Simulation summary

- bixbyite In2O3 (No. 206), N diffusing interstitially, path: the lowest for long-range travel, charge +3: DFT-r2SCAN (remark: a rival form or path lies close; not checked against measurements) migration barrier at a hydrostatic volume change of -1.5% 0.843 eV, migration barrier at a hydrostatic volume change of +1.5% 0.945 eV, migration barrier at -2% biaxial strain in the (001) plane in the most favourable orientation 0.874 eV, migration barrier at +2% biaxial strain in the (001) plane in the most favourable orientation 1.020 eV, migration barrier at -1% strain under uniaxial stress along [110] in the most favourable orientation 0.850 eV, migration barrier at +1% strain under uniaxial stress along [110] in the most favourable orientation 0.875 eV
- Hf2Ni3Si4 (No. 64), r2SCAN structure, axes a < c < b: r2SCAN + Boltzmann transport with a constant mean free path (remark: this method missed its lab check; so anisotropic that a polycrystal's value can lie far from the mean) apparent carrier density from the size of the mean Hall coefficient at 295 K 2.10 ×10²² cm⁻³, Hall mobility at 295 K per nm of mean free path 1.46 cm²/(V s)
- TiC (No. 225), vacancy-assisted Ni migration, on C's site, paired with a vacancy of C, rich limits set by the pure elements or spontaneous vacancies, ignoring other compounds: RPBE on r2SCAN geometries (remark: the same calculation in r2SCAN missed its lab check; diffusion in real samples may be far faster) activation energy of diffusion with equilibrium vacancies (Ti-rich) 1.92 eV, activation energy of diffusion with equilibrium vacancies (C-rich) 2.42 eV
- Rh_3 on clean RuAl(110), lowest form found, unreacted with the surface: DFT-PBEsol (remark: the same calculation in r2SCAN+rVV10 missed its lab check) binding energy per atom against isolated adatoms (positive if bound) 0.36 eV, energy to detach one atom as an isolated adatom 0.73 eV, energy per atom relative to the bulk metal 0.60 eV, binding energy per atom against free atoms (positive if bound) 6.07 eV